{"formula": "product complex of the gas-phase silylation Al(CH3CH(CH3)O)(CH3)2 + SiH4 → Al(SiH3)(CH3)2 + CH3CH(CH3)OH", "case": "multiplicity: singlet", "xc": "ωB97X-D3(BJ)", "H–O distance (bond formed in the reaction) [Å]": 0.97, "Mayer bond order of the H–O bond formed in the reaction": 0.93}
{"formula": "gas-phase reaction MoO2Br2 + Si(OH)(OSiH3)3 → MoO(OSi(OSiH3)3)(OH)Br2", "case": "second reactant: a molecular model of a lone silanol; surface modeled: silica", "xc": "ωB97X-D3(BJ)", "distance in the product between the formerly bonded H and O atoms [Å]": 4.09, "H-O Mayer BO (cleaved bond, product)": 0.00, "product Mo-O bond length (bond formed by the reaction) [Å]": 1.83, "Mayer's bond order for the new molybdenum-oxygen bond in the reaction product": 0.99, "product H-O bond length (bond formed by the reaction) [Å]": 0.96, "Mayer's bond order for the new hydrogen-oxygen bond in the reaction product": 0.93}
{"formula": "the reactant complex of the gas-phase reaction CH3CH2OH + SiH(NH2)3 → H2 + Si(NH2)3(OCH2CH3)", "case": "singlet; second reactant: a molecular model of a hydride on nitride; surface modeled: silicon nitride", "xc": "ωB97X-D3(BJ)", "interatomic distance R(H-O) for the bond cleaved during the reaction [Å]": 0.98, "H–O Mayer BO (bond cleaved in the reaction)": 0.94, "interatomic distance R(Si-H) for the bond cleaved during the reaction [Å]": 1.49, "Si–H Mayer BO (bond cleaved in the reaction)": 0.96, "H–H distance (bond formed in the reaction) [Å]": 3.43, "H–H Mayer bond order (bond formed in the reaction)": 0.00}
{"formula": "reactant complex of the gas-phase protolysis Ir(acac)(cod) + N2H4 → Ir(NH2NH)(cod) + Hacac", "case": "singlet; Hacac: acetylacetone (enol), acac: acetylacetonate, cod: 1,5-cyclooctadiene", "xc": "ωB97X-D3(BJ)", "H–O distance (bond formed in the reaction) [Å]": 2.12, "Mayer bond order of the H–O bond formed in the reaction": 0.03}
{"formula": "reactant complex of the gas-phase protolysis Rh(acac)(cod) + HCl → Rh(cod)Cl + Hacac", "case": "singlet; Hacac: acetylacetone (enol), acac: acetylacetonate, cod: 1,5-cyclooctadiene", "xc": "ωB97X-D3(BJ)", "H–O distance (bond formed in the reaction) [Å]": 1.70, "Mayer bond order of the H–O bond formed in the reaction": 0.07}
{"formula": "the reactant complex of the gas-phase reaction Ru(C6H6) + Si(OH)(NH2)3 → RuH(OSi(NH2)3)(C6H6)", "case": "triplet; second reactant: a molecular model of a silanol on nitride; surface modeled: silicon nitride", "xc": "ωB97X-D3(BJ)", "interatomic distance R(H-O) for the bond cleaved during the reaction [Å]": 0.97, "H–O Mayer BO (bond cleaved in the reaction)": 0.89, "Ru–H distance (bond formed in the reaction) [Å]": 2.73, "Mayer bond order of the Ru–H bond formed in the reaction": 0.04, "Ru–O distance (bond formed in the reaction) [Å]": 3.38, "Mayer bond order of the Ru–O bond formed in the reaction": 0.00}
{"formula": "reactant complex of the gas-phase protolysis Ir(acac)3 + HCl → Ir(acac)2Cl + Hacac", "case": "singlet; Hacac: acetylacetone (enol), acac: acetylacetonate", "xc": "ωB97X-D3(BJ)", "H–O distance (bond formed in the reaction) [Å]": 1.78, "Mayer bond order of the H–O bond formed in the reaction": 0.04}
{"formula": "transition state of the gas-phase protolysis Cu(acac)2 + HCl → Cu(acac)Cl + Hacac", "case": "doublet path; Hacac: acetylacetone (enol), acac: acetylacetonate", "xc": "ωB97X-D3(BJ)", "forming H–O bond length [Å]": 1.01, "BO_Mayer(H–O) of the forming bond": 0.79}
{"formula": "the transition state of the gas-phase reaction CH3C(O)OH + cyclo[OSiH2OSiH2OSiH2OSiH2] → CH3C(O)OSiH2OSiH2OSiH2OSiH2OH", "case": "singlet path; second reactant: a molecular model of a siloxane ring of four Si; surface modeled: silica", "xc": "ωB97X-D3(BJ)", "r_H–O (breaking bond) [Å]": 1.41, "MBO(H–O) for the breaking bond": 0.32, "r_Si–O (breaking bond) [Å]": 1.90, "MBO(Si–O) for the breaking bond": 0.62, "forming H–O bond length [Å]": 1.05, "BO_Mayer(H–O) of the forming bond": 0.71}
{"formula": "the transition state of the gas-phase reaction MoO2Br2 + HOSiH2OSiH2OH → MoO(OSiH2OSiH2OH)(OH)Br2", "case": "singlet path; path: proton relay through the neighboring OH; second reactant: a molecular model of a pair of neighbouring silanols; surface modeled: silica", "xc": "ωB97X-D3(BJ)", "H-O distance (shorter breaking bond) [Å]": 1.11, "H-O Mayer bond order (shorter breaking bond)": 0.64, "H-O distance (longer breaking bond) [Å]": 1.67, "H-O Mayer bond order (longer breaking bond)": 0.11, "forming Mo–O bond length [Å]": 2.01, "BO_Mayer(Mo–O) of the forming bond": 0.61}
{"formula": "transition state of the gas-phase reaction MoOF4 + Si(OOH)(OSiH3)3 → Mo(OOSi(OSiH3)3)(OH)F4", "case": "singlet path; second reactant: a molecular model of a hydroperoxide; surface modeled: silica", "xc": "ωB97X-D3(BJ)", "remark": "another of the model's groups binds in the highest saddle, which may lie too low", "r_H–O (breaking bond) [Å]": 1.32, "MBO(H–O) for the breaking bond": 0.37, "forming Mo–O bond length [Å]": 2.20, "BO_Mayer(Mo–O) of the forming bond": 0.53, "forming H–O bond length [Å]": 1.16, "BO_Mayer(H–O) of the forming bond": 0.55}
{"formula": "product complex of the gas-phase protolysis Rh(C2H4)2(acac) + CH3OH → Rh(C2H4)2(CH3O) + Hacac", "case": "singlet; Hacac: acetylacetone (enol), acac: acetylacetonate", "xc": "ωB97X-D3(BJ)", "H–O distance (bond formed in the reaction) [Å]": 1.00, "Mayer bond order of the H–O bond formed in the reaction": 0.89}
{"formula": "transition state of the gas-phase silylation Ir(acac)(CO)2 + SiH4 → Ir(SiH3)(CO)2 + Hacac", "case": "singlet path, step 1 of 2; Hacac: acetylacetone (enol), acac: acetylacetonate", "xc": "ωB97X-D3(BJ)", "H–O distance (bond formed in the reaction) [Å]": 2.47, "Mayer bond order of the H–O bond formed in the reaction": 0.00}
{"formula": "transition state of the gas-phase protolysis Ir(acac)(CO)2 + HCOOH → Ir(HCOO)(CO)2 + Hacac", "case": "singlet path; Hacac: acetylacetone (enol), acac: acetylacetonate", "xc": "ωB97X-D3(BJ)", "forming H–O bond length [Å]": 1.18, "BO_Mayer(H–O) of the forming bond": 0.53}
{"formula": "reactant complex (RC) for Si(OCH3)3(CH2CH2CH3) + SiH3OH → Si(OCH3)2(OSiH3)(CH2CH2CH3) + CH3OH in the gas phase", "case": "singlet; second reactant: a molecular model of a lone silanol, in its smallest model; surface modeled: silica", "xc": "ωB97X-D3(BJ)", "H–O distance (bond formed in the reaction) [Å]": 1.86, "Mayer bond order of the H–O bond formed in the reaction": 0.04}
{"formula": "product complex of the gas-phase protolysis Pt(acac)2 + HCl → Pt(acac)Cl + Hacac", "case": "singlet; Hacac: acetylacetone (enol), acac: acetylacetonate", "xc": "ωB97X-D3(BJ)", "H–O distance (bond formed in the reaction) [Å]": 1.00, "Mayer bond order of the H–O bond formed in the reaction": 0.86}
{"formula": "transition state of the gas-phase reaction CoCp(CO) + HOSiH2OSiH2OH → CoH(OSiH2OSiH2OH)Cp(CO)", "case": "singlet path; second reactant: a molecular model of a pair of neighbouring silanols; surface modeled: silica", "xc": "ωB97X-D3(BJ)", "r_H–O (breaking bond) [Å]": 1.39, "MBO(H–O) for the breaking bond": 0.26, "forming Co–H bond length [Å]": 1.47, "BO_Mayer(Co–H) of the forming bond": 0.61, "forming Co–O bond length [Å]": 1.94, "BO_Mayer(Co–O) of the forming bond": 0.55}
{"formula": "gas-phase reaction Ru(dmbd)(CO)2 + C6H5OH → RuH(OC6H5)(dmbd)(CO)2", "case": "second reactant: a molecular model of a phenolic hydroxyl; surface modeled: an oxidised carbon mask, or a resist; dmbd: 2,3-dimethylbutadiene", "xc": "ωB97X-V", "distance in the product between the formerly bonded H and O atoms [Å]": 2.91, "H-O Mayer BO (cleaved bond, product)": 0.00, "product Ru-H bond length (bond formed by the reaction) [Å]": 1.55, "Mayer's bond order for the new ruthenium-hydrogen bond in the reaction product": 0.91, "product Ru-O bond length (bond formed by the reaction) [Å]": 1.98, "Mayer's bond order for the new ruthenium-oxygen bond in the reaction product": 0.54}
{"formula": "the product complex of the gas-phase protolysis Ir(acac)(cod) + HCl → Ir(cod)Cl + Hacac", "case": "singlet; Hacac: acetylacetone (enol), acac: acetylacetonate, cod: 1,5-cyclooctadiene", "xc": "ωB97X-D3(BJ)", "H–O distance (bond formed in the reaction) [Å]": 0.99, "Mayer bond order of the H–O bond formed in the reaction": 0.91}
{"formula": "the gas-phase reaction Mo(MeCp)(CO)(NO) + Si(OH)2(OSiH3)2 → MoH(OSi(OH)(OSiH3)2)(MeCp)(CO)(NO)", "case": "second reactant: a molecular model of a geminal silanol; surface modeled: silica", "xc": "ωB97X-D3(BJ)", "distance in the product between the formerly bonded H and O atoms [Å]": 3.51, "H-O Mayer BO (cleaved bond, product)": 0.00, "product Mo-H bond length (bond formed by the reaction) [Å]": 1.69, "Mayer's bond order for the new molybdenum-hydrogen bond in the reaction product": 0.77, "product Mo-O bond length (bond formed by the reaction) [Å]": 2.04, "Mayer's bond order for the new molybdenum-oxygen bond in the reaction product": 0.67}
{"formula": "transition state of the gas-phase reaction CH3C(O)OH + Si(OH)3(Si(OH)3) → SiH(OH)3 + Si(OH)3(OC(O)(CH3))", "case": "singlet path; second reactant: a molecular model of an oxygen vacancy, which is an Si-Si bond; surface modeled: silica", "xc": "ωB97X-D3(BJ)", "r_H–O (breaking bond) [Å]": 1.10, "MBO(H–O) for the breaking bond": 0.61, "silicon–silicon separation in the breaking bond [Å]": 2.70, "Mayer BO (Si-Si, breaking)": 0.63, "forming H–Si bond length [Å]": 1.98, "BO_Mayer(H–Si) of the forming bond": 0.33}
{"formula": "transition state of the gas-phase reaction Mo(CO)5 + HOSiH2OSiH2OH → MoH(OSiH2OSiH2OH)(CO)5", "case": "singlet path; second reactant: a molecular model of a pair of neighbouring silanols; surface modeled: silica", "xc": "ωB97X-D3(BJ)", "r_H–O (breaking bond) [Å]": 1.53, "MBO(H–O) for the breaking bond": 0.18, "forming Mo–H bond length [Å]": 1.72, "BO_Mayer(Mo–H) of the forming bond": 0.48, "forming Mo–O bond length [Å]": 2.20, "BO_Mayer(Mo–O) of the forming bond": 0.44}
{"formula": "transition state for Si(OCH3)3(CH2CH2CH3) + Si(NH2)4 → Si(NH2)3(NHSi(OCH3)2(CH2CH2CH3)) + CH3OH in the gas phase", "case": "singlet path; second reactant: a molecular model of an amino group; surface modeled: silicon nitride", "xc": "ωB97X-D3(BJ)", "forming H–O bond length [Å]": 1.24, "BO_Mayer(H–O) of the forming bond": 0.42}
{"formula": "transition state of the gas-phase protolysis Rh(acac)3 + HCl → Rh(acac)2Cl + Hacac", "case": "singlet path; Hacac: acetylacetone (enol), acac: acetylacetonate", "xc": "ωB97X-D3(BJ)", "forming H–O bond length [Å]": 1.04, "BO_Mayer(H–O) of the forming bond": 0.69}
{"formula": "transition state of the gas-phase reaction Ru(chd)(CO)2 + C6H5OH → RuH(OC6H5)(chd)(CO)2", "case": "singlet path; second reactant: a molecular model of a phenolic hydroxyl; surface modeled: an oxidised carbon mask, or a resist; chd: 1,3-cyclohexadiene", "xc": "ωB97X-D3(BJ)", "r_H–O (breaking bond) [Å]": 1.51, "MBO(H–O) for the breaking bond": 0.22, "forming Ru–H bond length [Å]": 1.61, "BO_Mayer(Ru–H) of the forming bond": 0.61, "forming Ru–O bond length [Å]": 2.18, "BO_Mayer(Ru–O) of the forming bond": 0.46}
{"formula": "product complex of the gas-phase reaction Si(CH3)3(OCH3) + Si(NH2)4 → Si(CH3)3(NHSi(NH2)3) + CH3OH", "case": "singlet; second reactant: a molecular model of an amino group; surface modeled: silicon nitride", "xc": "ωB97X-D3(BJ)", "H–O distance (bond formed in the reaction) [Å]": 0.98, "Mayer bond order of the H–O bond formed in the reaction": 0.94}
{"formula": "gas-phase addition reaction of MoOF4 with CH3OH giving Mo(CH3O)(OH)F4", "xc": "ωB97X-D3(BJ)", "distance in the product between the formerly bonded H and O atoms [Å]": 4.14, "H-O Mayer BO (cleaved bond, product)": 0.00, "product Mo-O bond length (bond formed by the reaction) [Å]": 1.80, "Mayer's bond order for the new molybdenum-oxygen bond in the reaction product": 1.16, "product H-O bond length (bond formed by the reaction) [Å]": 0.97, "Mayer's bond order for the new hydrogen-oxygen bond in the reaction product": 0.94}
{"formula": "reactant complex of the gas-phase protolysis Rh(C2H4)2(acac) + HCOOH → Rh(C2H4)2(HCOO) + Hacac", "case": "singlet; Hacac: acetylacetone (enol), acac: acetylacetonate", "xc": "ωB97X-D3(BJ)", "H–O distance (bond formed in the reaction) [Å]": 1.70, "Mayer bond order of the H–O bond formed in the reaction": 0.07}
{"formula": "reactant complex of the gas-phase protolysis Cu(acac)2 + CH3OH → Cu(CH3O)(acac) + Hacac", "case": "doublet; Hacac: acetylacetone (enol), acac: acetylacetonate", "xc": "ωB97X-D3(BJ)", "H–O distance (bond formed in the reaction) [Å]": 2.63, "Mayer bond order of the H–O bond formed in the reaction": 0.00}
{"formula": "intermediate of the gas-phase reaction Al(CH3CH(CH3)O)(CH3)2 + SiH(OSiH3)3 → Al(Si(OSiH3)3)(CH3)2 + CH3CH(CH3)OH", "case": "singlet, whose only reacting bonds are the old Al-O and the new H-O; second reactant: a molecular model of a hydride; surface modeled: silica", "xc": "ωB97X-D3(BJ)", "H–O distance (bond formed in the reaction) [Å]": 1.02, "Mayer bond order of the H–O bond formed in the reaction": 0.76}
{"formula": "the gas-phase reaction CH3C(O)OH + Si(O)(OSiH3)2 → Si(OH)(OSiH3)2(OC(O)(CH3))", "case": "second reactant: a molecular model of a silanone, which is an Si=O; surface modeled: silica", "xc": "ωB97X-D3(BJ)", "distance in the product between the formerly bonded H and O atoms [Å]": 2.42, "H-O Mayer BO (cleaved bond, product)": 0.00, "product H-O bond length (bond formed by the reaction) [Å]": 0.96, "Mayer's bond order for the new hydrogen-oxygen bond in the reaction product": 0.91, "product Si-O bond length (bond formed by the reaction) [Å]": 1.69, "Mayer's bond order for the new silicon-oxygen bond in the reaction product": 1.09}
{"formula": "entrance-channel complex of the gas-phase RuOF4 + CH3OH → Ru(CH3O)(OH)F4 addition", "case": "multiplicity: singlet", "xc": "ωB97X-D3(BJ)", "interatomic distance R(H-O) for the bond cleaved during the reaction [Å]": 0.97, "H–O Mayer BO (bond cleaved in the reaction)": 0.93, "Ru–O distance (bond formed in the reaction) [Å]": 2.17, "Mayer bond order of the Ru–O bond formed in the reaction": 0.45, "H–O distance (bond formed in the reaction) [Å]": 3.19, "Mayer bond order of the H–O bond formed in the reaction": 0.00}